Computed values

Compound; Space group; Case; experimental value; Functional; Remark; Result
a-HfO2 with a ScY metal gate; -; -; -; r²SCAN; a learned potential made the glass; "vacuum work function of the separated metal slab 3.06 eV; unrelaxed work of separation 3.89 J/m²"
Fm-3m magnesium germanide (110) deposited on Pnma germanium monosulfide (001); -; -; -; r2SCAN+rVV10; -; "work of separation 0.662 J/m²; shortest film–substrate distance 2.38 angstrom; interface dipole potential step ΔV 0.219 eV"
Immm K2PtS2 (011)/P4mm barium titanate (100) stack; -; -; -; r2SCAN+rVV10 with HSE06 band edges; -; "VBO (film relative to the substrate) 2.44 eV; CBO (film relative to the substrate) 1.56 eV"
AlxGa1−xP (x = 0.375)/AlxGa1−xP (x = 0.5625) heterojunction, pseudomorphic on Al0.5625Ga0.4375P(001); -; -; -; HSE06 + spin-orbit coupling; -; "CBO (second layer relative to the first layer) -0.109 eV; VBO (first layer relative to the second layer) 0.120 eV; calculated E_g(first layer) 2.23 eV; calculated E_g(second layer) 2.24 eV"
tantalum/cadmium selenide (0001) stack; -; -; -; r²SCAN; -; specific interface energy γ_i 0.121 J/m²
Ia-3 lutetium oxide (110) deposited on R-3 Ba2BiSbO6 (11-20); -; -; -; r2SCAN+rVV10; -; "work of separation 1.24 J/m²; shortest film–substrate distance 1.99 angstrom; interface dipole potential step ΔV -0.649 eV"
La6CoPb2; Fm-3m; partner: Mg(0001), face: (1 1 1); -; GGA-PBEsol; -; "PBEsol work of adhesion W_ad of the interface with Mg(0001) 1.22 J/m²; wetting ratio W_ad/2γ with Mg(0001) (PBEsol) 0.969; γ_int with Mg(0001) (PBEsol) 0.13 J/m²"
MgCl2 on WTe2; -; -; -; r2SCAN+rVV10 with HSE06 band edges; this method failed a lab check: barrier for holes; VBO (bottom layer relative to the top layer) 4.53 eV
F-43m zinc selenide (110)/I-42d copper gallium diselenide (110) stack; -; -; the interface of ZnSe with CuGaSe2: valence band offset = 0.6 eV (in size, core-level XPS); r2SCAN+rVV10 with HSE06 band edges; -; "VBO (film relative to the substrate) -0.712 eV; CBO (film relative to the substrate) 0.265 eV"
P63/mmc MoTe2(0001) on Fd-3m C(100); -; -; -; r2SCAN+rVV10; -; shortest film–substrate distance 2.33 angstrom
P41212 Ti5Si4 (100) deposited on R-3m NaTmS2 (0001); -; -; -; r2SCAN+rVV10; this method failed a lab check: work of separation; work of separation 0.775 J/m²
Pm-3m VTc(110) on Pca21 HfO2(110); -; -; -; r2SCAN+rVV10 with HSE06 band edges; this method failed a lab check: a barrier's change between two metals on one substrate; "φ_Bn 2.26 eV; φ_Bp 3.78 eV"
Cmcm ScSi(111) on P-3m1 CaCd2As2(10-11); -; -; -; r2SCAN+rVV10; this method failed a lab check: work of separation; work of separation 1.01 J/m²
FeSbTe; P21/c; -; -; r²SCAN; -; volume per atom 21.4 Å3/atom
orthorhombic Pt2HfSi; Cmcm, no. 63; -; -; r²SCAN; -; "elastic shear modulus 88 GPa; Young modulus 234 GPa"
P4/nmm SrTiN2 (001)/Pm-3m barium stannate (100) stack; -; -; -; r2SCAN+rVV10 with HSE06 band edges; -; "VBO (film relative to the substrate) 1.80 eV; CBO (film relative to the substrate) 1.14 eV"
Ti5Ge3 on Ge(001); -; -; -; r2SCAN with HSE06 band edges; -; "φ_Bn 0.573 eV; φ_Bp 0.0798 eV"
Ibam SiSe2(010) on F-43m InAs(110), fit 3; -; -; -; r2SCAN+rVV10 with HSE06 band edges; -; "VBO (film relative to the substrate) -1.50 eV; CBO (film relative to the substrate) 0.865 eV"
cobalt (0001)/hafnium silicate (100) interface; -; -; -; r2SCAN+rVV10; -; equilibrium interfacial distance d_0 1.84 angstrom
Pbam Y4C5 (110) on a P42/mnm magnesium fluoride (110) substrate; -; -; -; r2SCAN+rVV10 with HSE06 band edges; this method failed a lab check: a barrier's change between two metals on one substrate; "φ_Bn 2.00 eV; φ_Bp 7.63 eV"
R-3m Bi3Se4 (0001) deposited on P63mc zinc sulfide (0001)B [4H polytype], lattice match 2; -; -; -; r2SCAN+rVV10; this method failed a lab check: work of separation; work of separation 0.248 J/m²
Co3InSn2; P6/mmm; -; -; GGA-PBEsol; the magnetic order is undecided; net magnetic moment μ 0.14 μ_B/atom
β-(AlxGa1−x)2O3 (x = 0.375)/β-AlGaO3 heterojunction, pseudomorphic on β-Al0.75Ga1.25O3(001); -; -; -; a dielectric-dependent hybrid + spin-orbit coupling; -; "CBO (second layer relative to the first layer) 0.277 eV; calculated E_g(first layer) 5.94 eV; calculated E_g(second layer) 6.28 eV"
cubic Ni3FeSe4; P-43m, no. 215; (210)-oriented surface; -; r²SCAN; -; surface energy γ 0.62 J/m²
F-43m cadmium sulfide (100) deposited on P63/mmc molybdenum ditelluride (0001); -; -; -; r2SCAN+rVV10; -; "work of separation 0.328 J/m²; shortest film–substrate distance 3.12 angstrom; interface dipole potential step ΔV 0.454 eV"
Fm-3m lithium bromide (100)/P31c silicon nitride (10-10) stack; -; -; -; r2SCAN+rVV10 with HSE06 band edges; -; "VBO (film relative to the substrate) -0.698 eV; CBO (film relative to the substrate) -0.708 eV"
Fm-3m gold (100) deposited on F-43m gallium nitride (100); -; -; -; r2SCAN+rVV10; this method failed a lab check: work of separation; work of separation 2.49 J/m²
rocksalt ThGe; -; -; -; r²SCAN; -; net magnetic moment μ 0.00 μ_B/atom
Fd-3m HfW2(100) on Fm-3m MnSe(100); -; -; -; r2SCAN+rVV10; -; "shortest film–substrate distance 2.64 angstrom; interface dipole potential step ΔV 0.302 eV"
2L-ZnPS3; -; -; -; r2SCAN+rVV10; -; "normal interface stiffness (K_nn) 54.5 GPa/nm; shear-mode force constant per unit area 12.3 GPa/nm; interlayer gap d_gap (nucleus to nucleus) 3.28 angstrom"
P2/c Lu2WO6 (001)/Pnma yttrium orthoaluminate (100) stack; -; -; -; r2SCAN+rVV10 with HSE06 band edges; -; "VBO (film relative to the substrate) 0.359 eV; CBO (film relative to the substrate) -2.25 eV"
tetragonal NaNi4Cd8; I4/mmm, no. 139; -; -; r2SCAN+rVV10; -; W_ad on Mg(0001) (r²SCAN+rVV10) 1.96 J/m²